compound	case	functional	remark	result
an isolated pair of neutral K and Mn atoms	lowest electronic state found, relative to the separate atoms	scalar-relativistic MP2	not checked against measurements; less sure, as one determinant describes the pair poorly	interatomic potential energy U(r) at r = 2 Å 3.779 eV; interatomic potential energy U(r) at r = 2.2 Å 2.725 eV
an isolated pair of neutral K and In atoms	lowest electronic state found, relative to the separate atoms	scalar-relativistic r2SCAN	not checked against measurements	interatomic potential energy U(r) at r = 0.6 Å 974.1 eV; interatomic potential energy U(r) at r = 0.7 Å 571.3 eV; interatomic potential energy U(r) at r = 0.8 Å 346.5 eV; interatomic potential energy U(r) at r = 0.9 Å 221.0 eV; interatomic potential energy U(r) at r = 1 Å 146.8 eV; interatomic potential energy U(r) at r = 1.1 Å 100.1 eV
two-atom system of uncharged Cd and Bi in free space	lowest electronic state found, relative to the separated-atom limit	scalar-relativistic PBE0	not checked against measurements	interatomic potential energy U(r) at r = 0.9 Å 544.1 eV; interatomic potential energy U(r) at r = 1 Å 348.2 eV; interatomic potential energy U(r) at r = 1.1 Å 225.1 eV
two-atom system of uncharged N and Re in free space	lowest electronic state found, relative to the separated-atom limit	scalar-relativistic r2SCAN	not checked against measurements; lacks spin-orbit coupling, which matters here	interatomic potential energy U(r) at r = 0.8 Å 134.3 eV; interatomic potential energy U(r) at r = 0.9 Å 74.37 eV; interatomic potential energy U(r) at r = 1 Å 40.09 eV; interatomic potential energy U(r) at r = 1.1 Å 20.06 eV; interatomic potential energy U(r) at r = 1.2 Å 8.197 eV; interatomic potential energy U(r) at r = 1.3 Å 1.097 eV
an isolated pair of neutral Cu and Y atoms	lowest electronic state found, relative to the separate atoms	scalar-relativistic MP2	not checked against measurements; less sure, as one determinant describes the pair poorly	interatomic potential energy U(r) at r = 0.9 Å 185.3 eV; interatomic potential energy U(r) at r = 1 Å 114.0 eV; interatomic potential energy U(r) at r = 1.1 Å 71.29 eV; interatomic potential energy U(r) at r = 1.2 Å 44.65 eV; interatomic potential energy U(r) at r = 1.3 Å 27.81 eV; interatomic potential energy U(r) at r = 1.4 Å 17.23 eV
two-atom system of uncharged H and Sr in free space	lowest electronic state found, relative to the separated-atom limit	scalar-relativistic PBE0	not checked against measurements	interatomic potential energy U(r) at r = 0.6 Å 65.64 eV; interatomic potential energy U(r) at r = 0.7 Å 40.96 eV; interatomic potential energy U(r) at r = 0.8 Å 26.58 eV; interatomic potential energy U(r) at r = 0.9 Å 17.61 eV; interatomic potential energy U(r) at r = 1 Å 11.73 eV; interatomic potential energy U(r) at r = 1.1 Å 7.740 eV
two-atom system of uncharged Rb and Sr in free space	lowest electronic state found, relative to the separated-atom limit	scalar-relativistic MP2	not checked against measurements	interatomic potential energy U(r) at r = 3.75 Å 0.234 eV; interatomic potential energy U(r) at r = 4 Å 0.114 eV
two-atom system of uncharged Sc and Cu in free space	lowest electronic state found, relative to the separated-atom limit	scalar-relativistic PBE0	not checked against measurements	interatomic potential energy U(r) at r = 1.1 Å 45.06 eV; interatomic potential energy U(r) at r = 1.2 Å 28.01 eV; interatomic potential energy U(r) at r = 1.3 Å 17.42 eV; interatomic potential energy U(r) at r = 1.4 Å 10.86 eV; interatomic potential energy U(r) at r = 1.5 Å 6.775 eV; interatomic potential energy U(r) at r = 1.6 Å 4.187 eV